Computed values

r2SCAN predicts that an In atom (bonded to 5 O; 3.46 Å from the defect) at interstitial H (charge -1; as H on metal; nearest metals Zn at 1.6 Å, In at 2.4 Å, Ga at 2.9 Å, In at 3.0 Å and In at 3.0 Å) in a-In–Ga–Zn–O with cation ratio In:Ga:Zn = 4:1:1 (remark: such values missed their lab check, which had only other elements; a learned potential made the glass; usually not the lowest form at this charge) has a ¹¹⁵In C_Q of -211 MHz and an asymmetry parameter η of the electric field gradient tensor of 0.71.

HSE06 on r2SCAN geometries predicts that an In atom (bonded to 6 O at 2.11 to 2.26 Å) in a-In–Ga–Zn–O with cation ratio In:Ga:Zn = 10:1:1 (defect-free, melt-quenched sample 5) (remark: such values missed their lab check, which had only other elements; a learned potential made the glass) has a ¹¹⁵In C_Q of -162 MHz.